First-principles data

| Crystal | System | Theory | Mean bond length of Hf (inside a domain) [Å] | Mean bond length of Hf (at the wall) [Å] | Mean bond length of Hf (at the moving wall's transition state) [Å] |
|---|---|---|---|---|---|
| 180° domain wall on (100) in polar orthorhombic (Pca21) HfO<sub>2</sub> | with the tetragonal pattern reversed and the polar layers in register, strained across the polar axis by 0% along a and +1.5% along b | r2SCAN+rVV10 | 2.150 | 2.156 | 2.151 |